DFT results

monoclinic Ni5 Ta2 (space group C2/c), neutral vacancy on the nickel sublattice (11-fold site), 28-site supercell by TM => DOS near E$_F$ (about ±0.4 eV) 0.869 states/eV per atom
orthorhombic Al2 Cu3 Y1 (space group Cmmm) by DFT (r2SCAN) => DOS near E$_F$ (about ±0.4 eV) 0.374 states/eV per atom
tetragonal Ca2 Cu2 Y1 (space group P4/mbm), neutral oxygen interstitial, 30-site supercell by vdW-DF-C09 => DOS near E$_F$ (about ±0.4 eV) 0.730 states/eV per atom
orthorhombic Pd1 S2 Y4 (space group Cmcm), neutral carbon interstitial, 28-site supercell by HISS => DOS near E$_F$ (about ±0.4 eV) 0.442 states/eV per atom
tetragonal Au1 Pd2 Sn1 (space group P4/mmm), neutral gold on the palladium site, 32-site supercell by hybrid DFT (HSE06) => DOS near E$_F$ (about ±0.4 eV) 0.406 states/eV per atom
hexagonal Rh1 Ru3 (space group P6$_3$/mmc), platinum dopant on a ruthenium site, 1 in every 18 substituted by OFR2 => DOS near E$_F$ (about ±0.4 eV) 0.967 states/eV per atom
monoclinic Sc2 Sn1 Zn2 (space group C2/m) by OFR2 => DOS near E$_F$ (about ±0.4 eV) 0.694 states/eV per atom
rhombohedral B1 Y1 (space group R$\bar{3}$m), gallium dopant on a boron site, 1 in every 14 substituted by HISS => DOS near E$_F$ (about ±0.4 eV) 0.522 states/eV per atom
cubic Nb1 Sn1 Ti2 (space group Fm$\bar{3}$m) by v2-sregTM => DOS near E$_F$ (about ±0.4 eV) 0.776 states/eV per atom
hexagonal Au4 Pd1 Sr1 (space group P$\bar{6}$m2), neutral vacancy on the gold sublattice (6-fold site), 36-site supercell by DFT (r2SCAN) (remark: doubtful) => DOS near E$_F$ (about ±0.4 eV) 0.240 states/eV per atom
L10 FeNi (space group P4/mmm) by WC => DOS near E$_F$ (about ±0.4 eV) 0.847 states/eV per atom, spin polarisation near the Fermi level -17.78 %, max. atomic spin moment m$_s$ 2.539 μ_B [observed: Fe0.5Ni0.5 (alloy, Fm-3m): ordered moment = 2.6 μB (for Fe, neutron diffraction and magnetometry)]
monoclinic ordered ZrW$_{0.5}$Mo$_{0.5}$S$_4$ (space group Pm), neutral vacancy on the sulfur sublattice (site 6 of 8), 24-site supercell by vdW-DF => DOS near E$_F$ (about ±0.4 eV) 0.485 states/eV per atom
Pd3AuTe8 (space group C2/m), Cu substituting for Au, 1 in 4 by DFT (PBEsol) => DOS near E$_F$ (about ±0.4 eV) 0.485 states/eV per atom
orthorhombic Nb1 Si6 Ti5 (space group Immm), neutral carbon interstitial, 24-site supercell by HSEsol => DOS near E$_F$ (about ±0.4 eV) 0.416 states/eV per atom
hexagonal Sc1 Ti3 (space group P6$_3$/mmc) by OFR2 => DOS near E$_F$ (about ±0.4 eV) 1.223 states/eV per atom
TaRu3 (space group R-3m) by OFR2 => DOS near E$_F$ (about ±0.4 eV) 1.096 states/eV per atom
monoclinic Al2 As1 In4 N5 (space group Cm), zinc dopant on an aluminum site (4-fold site), 1 in every 6 substituted by DFT (PBEsol) => DOS near E$_F$ (about ±0.4 eV) 0.042 states/eV per atom
ScFeSi (space group P4/nmm), neutral Si vacancy, 24-atom cell by DFT (r2SCAN) (remark: doubtful) => DOS near E$_F$ (about ±0.4 eV) 0.706 states/eV per atom, spin polarisation near the Fermi level -8.95 %, total spin magnetic moment of the cell 6.14 μ_B, max. atomic spin moment m$_s$ 2.325 μ_B
rhombohedral C4 Ta1 Ti7 (space group R3m), zirconium dopant on a tantalum site, 1 in every 4 substituted by vdW-DF3-opt2 => DOS near E$_F$ (about ±0.4 eV) 0.579 states/eV per atom
tetragonal Cr1 Rh2 Sn1 (space group I4/mmm) by DFT (r2SCAN) => DOS near E$_F$ (about ±0.4 eV) 0.511 states/eV per atom, max. atomic spin moment m$_s$ 3.228 μ_B
cubic Sn1 Ti3 (space group Pm$\bar{3}$m), tantalum dopant on a tin site, 1 in every 8 substituted by DFT (LDA) => DOS near E$_F$ (about ±0.4 eV) 1.409 states/eV per atom
hexagonal C2 In1 Sn1 Y4 (space group P$\bar{6}$m2), silicon dopant on an indium site, 1 in every 4 substituted by hybrid DFT (HSE06) => DOS near E$_F$ (about ±0.4 eV) 0.230 states/eV per atom
monoclinic Se8 Sn2 Ta1 Ti1 (space group P2/m) by r²SCAN+D3(BJ) => DOS near E$_F$ (about ±0.4 eV) 0.282 states/eV per atom
rhombohedral C2 Mo1 Ti1 (space group R$\bar{3}$m), niobium dopant on a molybdenum site, 1 in every 7 substituted by WC => DOS near E$_F$ (about ±0.4 eV) 0.349 states/eV per atom